rev-vdW-DF2 predicts that MoO2(acac)2 on Mo(321) with 5.4 Al/nm² preadsorbed (1.67 nm² cell, acac: acetylacetonate) (remark: this method missed its lab check on clean surfaces; an adsorbed state may be short-lived; the clean surface was searched harder than the layer) has a change in adsorption energy from the clean surface (positive if weaker) of 1.08 eV.
r2SCAN+rVV10//rev-vdW-DF2 predicts that Ru(CO)4* on NH-precovered Ru(0001), 7.9 NH nm⁻² (1.02 nm² surface supercell) (remark: the same calculation in rev-vdW-DF2 missed its lab check on clean surfaces; a ligand is bound by another atom than usual; the layer rearranges into a higher form than its reference, and a lower one may exist; an adsorbed state may be short-lived; it may split as it lands) has a change in adsorption energy from the clean surface (positive if weaker) of 0.54 eV.